{"compound": "Sc8C4N", "space_group": "R-3m", "system": "Si substituting for C (site 2 of 2), 6.25% Si", "method": "GGA-PBEsol", "remark": "doubtful: the average over energy may be far from the value at the Fermi level itself, and can even change the other way", "density of states within about 0.4 eV of the Fermi level [states/eV per atom]": 0.630}
{"compound": "Ni7GaAs2", "space_group": "I4/mmm", "system": "Si substituting for As, 1 in 10", "method": "HSEsol", "density of states within about 0.4 eV of the Fermi level [states/eV per atom]": 0.265}
{"compound": "HfTi6SiC4", "space_group": "P-6m2", "system": "zirconium substitutional on titanium (ZrTi) (site 2 of 3), substituted fraction x = 1/24", "method": "r²SCAN", "density of states within about 0.4 eV of the Fermi level [states/eV per atom]": 0.427}
{"compound": "LaPt2B", "space_group": "P3212", "method": "GGA-PBEsol", "density of states within about 0.4 eV of the Fermi level [states/eV per atom]": 0.339}
{"compound": "YSb4Te7", "space_group": "P-3m1", "system": "neutral vacancy on the tellurium sublattice (VTe) (site 1 of 4), cell size N_atoms = 36", "method": "HSE06+D3(BJ)", "density of states within about 0.4 eV of the Fermi level [states/eV per atom]": 0.232}
{"compound": "InBi (indium bismuthide)", "space_group": "P4/nmm", "system": "manganese substitutional on indium (MnIn), substituted fraction x = 1/16", "method": "BLYP", "remark": "doubtful", "density of states within about 0.4 eV of the Fermi level [states/eV per atom]": 0.418}
{"compound": "Ti15BiGa8N8", "space_group": "P3m1", "method": "OFR2", "density of states within about 0.4 eV of the Fermi level [states/eV per atom]": 0.475}
{"compound": "Sc2Pt3Al", "space_group": "R-3m", "system": "neutral antisite scandium on the aluminum sublattice (ScAl), cell size N_atoms = 24", "method": "r2SCAN+rVV10", "density of states within about 0.4 eV of the Fermi level [states/eV per atom]": 0.530}
{"compound": "Nb4WMo3", "space_group": "P4/mmm", "method": "r2SCAN+rVV10", "density of states within about 0.4 eV of the Fermi level [states/eV per atom]": 0.678}
{"compound": "A15 niobium-germanium", "system": "lithium substitutional on niobium (LiNb), substituted fraction x = 1/24", "method": "WC", "density of states within about 0.4 eV of the Fermi level [states/eV per atom]": 0.959}
{"compound": "Ti2FePt2CuAl2", "space_group": "P-4m2", "system": "nickel substitutional on copper (NiCu), substituted fraction x = 1/4", "method": "GGA-PBEsol", "density of states within about 0.4 eV of the Fermi level [states/eV per atom]": 0.557, "spin polarisation near the Fermi level [%]": 21.19, "net spin moment of the cell [μB]": 5.771, "largest spin moment on one atom [μB]": 1.519}
{"compound": "CaPdSn", "space_group": "P31m", "method": "SOGGA", "density of states within about 0.4 eV of the Fermi level [states/eV per atom]": 0.495}
{"compound": "Ba2AuCuAs2", "space_group": "P-6m2", "method": "TM", "density of states within about 0.4 eV of the Fermi level [states/eV per atom]": 0.197}
{"compound": "Ca2PtGe3", "space_group": "P6/mmm", "method": "r2SCAN+SOC", "density of states within about 0.4 eV of the Fermi level [states/eV per atom]": 0.247}
{"compound": "RuNi3Al4", "space_group": "Cmmm", "system": "gold substitutional on ruthenium (AuRu), substituted fraction x = 1/4", "method": "r2SCAN+SOC", "density of states within about 0.4 eV of the Fermi level [states/eV per atom]": 0.442}
{"compound": "Sn2Si5C6Ge", "space_group": "Cm", "method": "LDA", "density of states within about 0.4 eV of the Fermi level [states/eV per atom]": 0.099}
{"compound": "W5GeSi9", "space_group": "I4mm", "method": "GGA-PBEsol", "density of states within about 0.4 eV of the Fermi level [states/eV per atom]": 0.143}
{"compound": "MgSc2Au4In", "space_group": "R-3m", "system": "neutral antisite indium on the gold sublattice (InAu) (next to 6 Au, 1 In, 3 Mg and 4 Sc), cell size N_atoms = 32", "method": "rev-vdW-DF2", "density of states within about 0.4 eV of the Fermi level [states/eV per atom]": 0.458}
{"compound": "TiRu2NiAl2", "space_group": "P4mm", "method": "BEEF-vdW", "density of states within about 0.4 eV of the Fermi level [states/eV per atom]": 0.436}
{"compound": "ScPtGa", "space_group": "P-6m2", "system": "neutral antisite gallium on the platinum sublattice (GaPt), cell size N_atoms = 36", "method": "HSE", "density of states within about 0.4 eV of the Fermi level [states/eV per atom]": 0.378}
{"compound": "Y6SbTe3S2", "space_group": "C2/m", "method": "TASK", "density of states within about 0.4 eV of the Fermi level [states/eV per atom]": 0.362}
{"compound": "Zr5NbC6", "space_group": "C2/m", "system": "N substituting for C (site 2 of 2), 1 in 18", "method": "rev-vdW-DF2", "density of states within about 0.4 eV of the Fermi level [states/eV per atom]": 0.240}
{"compound": "TiIrGe", "space_group": "Pnma", "system": "neutral interstitial carbon atom (C(i)), cell size N_atoms = 24", "method": "LDA", "density of states within about 0.4 eV of the Fermi level [states/eV per atom]": 0.619}
{"compound": "SrCa2Pt8Pd", "space_group": "C2/m", "system": "neutral vacancy on the platinum sublattice (VPt) (7-fold site), cell size N_atoms = 36", "method": "r²SCAN", "density of states within about 0.4 eV of the Fermi level [states/eV per atom]": 0.568}